Computed values

compound  space group  method  net magnetic moment μ [Bohr magnetons per atom]
CsAgTcBr6 (cesium silver technetium bromide)  #149  r2SCAN+rVV10  0.00
Rb2ScTe3O12  #166  r2SCAN  0.06
Mg-Mn-Pt compound Mg5MnPt6  #71  r2SCAN  0.00
Zr-Ti-Nb compound Zr2TiNb  #225  r2SCAN  0.19
Nb-Cr-Ru-Zn compound NbCrRuZn  #216  r2SCAN  0.75
Cr2(NH3)6(NH2)3I3  P63/mmc  r2SCAN+rVV10  0.00
CuZn2(PO4)2  #2  r2SCAN  0.00
Fr3VOF5  #107  r2SCAN+U  0.10
Tl4Pu3TiS8 (thallium plutonium titanium sulfide)  #166  r2SCAN+rVV10  1.00
BaCu3Ti4O12 (barium copper titanium oxide)  #204  r2SCAN  0.00
Ba2BiCu4O8 (barium bismuth copper oxide)  #65  r2SCAN+U  0.00
La-Fe-Al compound La3Fe4Al2  #12  r2SCAN  0.00
Cs3MnBr5 (cesium manganese bromide)  #140  r2SCAN+U+rVV10  0.56
Co-Rh-Ir compound Co2Rh2Ir3  #12  r2SCAN  0.00
HgPuV2O8  C2/m  r2SCAN+U  0.33
Sc-Zn-Sn compound Sc6Zn5Sn  #65  r2SCAN  0.00
NaTl3Np2S6  C2/m  r2SCAN+rVV10  0.00
LaScMn2Si2C  #8  r2SCAN  0.01
Ca-Co-In compound CaCoIn4  #63  r2SCAN  0.00
KEuGe2O6  #15  r2SCAN  0.60
TlNiRhCl6 (thallium nickel rhodium chloride)  #149  r2SCAN+U+rVV10  0.00
Yb5O4(SeO3)2Cl3  #12  r2SCAN  0.00
La8As3NS3  #166  r2SCAN+rVV10  0.09
CoPd2Se2 (cobalt palladium selenide)  #72  r2SCAN  0.00
Nb-V-Rh compound NbV2Rh3  #123  r2SCAN  0.00
Ti-Ta-Ir compound Ti4TaIr  #12  r2SCAN  0.00
PaI5Br  #44  r2SCAN+rVV10  0.02
Sc3MnSi3 (scandium manganese silicide)  #12  r2SCAN  0.00
Mg-Mn-Pd compound Mg3MnPd4  #123  r2SCAN  0.00
Pa2CHTe2  #72  r2SCAN  0.17
Fe-Ir-Zn-Ga compound FeIr4ZnGa2  #123  r2SCAN  0.55
Ba2CoMnAl2F14  C2/c  r2SCAN+U  0.10